Calculations on gaseous W(C6H6)2 (name: bis(benzene)tungsten) with ωB97M-V//ωB97X-D3(BJ) (remark: not checked against measurements) yield a vertical ionization potential of 5.06 eV and a first adiabatic ionization energy of 5.12 eV. Calculations on Ag_Ga in gallium(III) arsenide (GaAs) (charge state -2, free-carrier scattering neglected, defect concentration 1 × 10²⁰ cm⁻³, T = 300 K, RTA) with PBEsol (partly with r2SCAN force constants) + T-matrix and Boltzmann transport (remark: the same calculation in r2SCAN missed its lab check on dopants that give free carriers; the defect's scattering is probably a little low) yield a frequency up to which the spectral thermal conductivity integrates to 50% of κ_lat of 1.3 THz and a phonon MFP at 50% thermal conductivity accumulation of 140 nm. With ωB97M-V//r2SCAN+rVV10, we obtain for the CF₃/Ge(100) adsorption system, bare p(2×2) substrate with buckled dimers (0.78 intact molecules per nm²) (remark: the same calculation in r2SCAN+rVV10 missed its lab check) an adsorption energy E_ads (negative = exothermic) of -2.57 eV. Calculations on interstitial S diffusion in titanium mononitride (TiN) (Fm3̄m) (stable configuration: substitutional S on the N sublattice plus the ejected N atom) with PBEsol + harmonic transition-state theory on rescaled r2SCAN geometries and vibrations (remark: not checked against measurements; the small cell strains the interstitial, raising its energy; the small cell strains the saddle, raising its energy; most of the impurity would be trapped at vacancies, so a measured diffusivity would be lower) yield a common logarithm of the diffusion constant in m² s⁻¹ at 100 °C of -44.0, a common logarithm of the diffusion constant in m² s⁻¹ at 400 °C of -27.4, a common logarithm of the diffusion constant in m² s⁻¹ at 800 °C of -19.7, a diffusion activation energy Q (from the slope of the Arrhenius plot at 400 °C) of 2.76 eV and a log10 of the diffusion pre-exponential factor D0 (m²/s) at 400 °C of -6.8. With B3LYP-D4/C-PCM, we obtain for acid hydrolysis of the Ga–P bond in the GaP cluster model GaCl₂(H₂O)-PH₂ by aqueous H₃O⁺ (1 M etchant, +3 explicit H2O, hydrolytic cleavage) (remark: this method missed its lab check; the metal has fewer neighbors than in many solids, so may react far more easily than its film; the metal may hold too few waters; ωB97M-V's barriers on metals are below measured ones) a Gibbs energy change at 25 °C on going from the structure at the foot of the ωB97M-V barrier to the one at its top of 43.1 kJ/mol. With r2SCAN+rVV10, we obtain for the etch step (*Ge)SiCl3 → *GeCl + SiCl2(g) (SiCl2 leaving; once the site has reacted with 2 HCl) on Si₀.₅Ge₀.₅(100)-2×1 with one Cl saturating the dangling bond of each dimer atom (reactant geometry at the Si center: r(Si-Cl) = 2.03, 2.03, 2.04 Å, r(Si-Ge) = 2.43 Å, the 2.03 and 2.43 Å bonds both dissociate, in-plane cell area 1.22 nm²) (remark: includes the strain of a crowded layer; may include the relief of strain in an etched pit; one random arrangement of the alloy) a zero-point correction to the reaction energy (to the separated products) of -0.07 eV. With rev-vdW-DF2//r2SCAN+rVV10, we obtain for the reaction SiH2Cl* → SiH2* + Cl* (decomposition of an adsorbed fragment; the group's Cl moves to a surface Si atom that is three or more bonds from its site, and its Si atom bonds to a surface Si atom that is two bonds from its site) at the two atoms of one dimer (Si-SiH2Cl and Si-Cl) on otherwise clean Si(001)-2×1 with in-plane strain ε∥ = +1.5% (in-plane supercell area 2.44 nm²) (remark: not checked against measurements; a bare dimer is flat rather than buckled in some state; on this stretched face a flat dimer may be lower) a reaction energy into the product at the optimal site identified of -0.79 eV. Calculations on CH3CH adsorbed on Mo/N-terminated β-Mo2N(001) with RPBE//rev-vdW-DF2 (remark: the same calculation in rev-vdW-DF2 missed its lab check) yield a formation energy with CH₄(g) and H₂(g) as reference states of 2.04 eV. Calculations on polar orthorhombic (Pca21) HfO2 with Ti on 12.5% of the cation sites (stress-free, one quasi-random Hf28Ti4O64 cell, uniform polarization reversal with oxygen crossing the cation planes, through Pbcm) with r2SCAN+rVV10 (remark: not checked against measurements) yield a polarization reversal barrier of 134.8 meV per formula unit, an energy difference between the reversed and initial states at fixed dopant positions of -0.2 meV per formula unit and a ½ΔP on switching, c-axis component of 69.5 μC cm⁻². Calculations on the decomposition CH₂C(O)CHC(CH₂)O* → CH₂CCHC(CH₂)O* + O* over Si-terminated PtSi(011), indexed with b < a < c with rev-vdW-DF2 (remark: not checked against measurements; the surface itself rearranges) yield a ΔEr (each adsorbed species calculated separately) of 0.52 eV. Calculations on acetylacetone (enol) adsorbed on bare ruthenium(0001) (in-plane cell area 1.01 nm²) with transition-state theory on r2SCAN+rVV10 yield an activation energy of non-dissociative desorption at 250 °C (Arrhenius) of 2.20 eV, a log₁₀ of the Arrhenius prefactor for desorption of the intact molecule, in s⁻¹, at 250 °C of 20.0, a log10 of the rate constant for non-dissociative desorption in s⁻¹ at 150 °C of -6.1, a log10 of the rate constant for non-dissociative desorption in s⁻¹ at 250 °C of -1.1, a log10 of the rate constant for non-dissociative desorption in s⁻¹ at 350 °C of 2.3 and a log10 of the rate constant for non-dissociative desorption in s⁻¹ at 450 °C of 4.7. With r2SCAN on r2SCAN+rVV10 geometries, we obtain for a C atom (in C3H6O; bonded to O and 2 C, and to C of the surface) of reacted acetone (turned into C4H9O (with CH3 from the slab, on Si)) on α-cristobalite SiO₂(101) slab terminated by 2.4 Me3SiO and 2.4 OH groups per nm² of surface (coverage 0.61 × 10¹⁴ cm⁻²) (remark: one of several forms of this termination; other products may be lower) a C Bader charge (ground state) of 0.54 e, an atoms-in-molecules (AIM) charge on C with the core vacancy present and its charge counted of -0.54 e and a gain in QTAIM electron population of the adsorbate due to the core hole (exaggerates the charge transfer) of 0.64. Calculations on gaseous IrF4 with ωB97M(2)//PBE0-D3(BJ) yield a BS-doublet energy relative to the quartet state of 58.2 kJ/mol. With r2SCAN-D4//ωB97X-D3(BJ), we obtain for the dissociation of TeH(CF₃) into Te(CF₃) and H in the gas phase (remark: not checked against measurements) a ΔE_diss(0 K) of 2.71 eV. With DD-r2SCAN, we obtain for F_O in ferroelectric orthorhombic hafnia (at the O site with 3 Hf neighbors (average distance 2.10 Å), spin moment 0 μB in the +1 charge state and 1 μB in the 0 charge state) (remark: one charge is never the lowest (negative U)) a mass-weighted structural difference ΔQ = (Σ mi ΔR_i²)^½ between charge states +1 and 0 of 2.98 amu^½ Å and a max. atomic displacement, +1/0 of 0.23 angstrom. Calculations on the reaction [C5H7O2]* + Mo(cht)(CO)3 → [C5H7O2]Mo(cht)(CO)2* + CO (Mo(cht)(CO)3 = tricarbonyl(cycloheptatriene)molybdenum) at a full inhibitor layer of acetylacetone (enol) (bound by Hacac + OH* → C5H7O2* + H2O; 3.6 per nm²), less one molecule per cell, on amorphous Al2O3 with 7.2 OH per nm² (1.11 nm² cell, gas at 10 Pa) with transition-state theory on optB88-vdW//r2SCAN+rVV10 (remark: not checked against measurements; a lower path may exist; from a constrained structure, not a true saddle; one patch of a glass that a learned potential made; the slab has a lower form; the top may be a constrained point on the way into the layer; with estimated vibrations) yield a log10 of the rate constant from the adsorbed state in s⁻¹ at 250 °C of -14.4.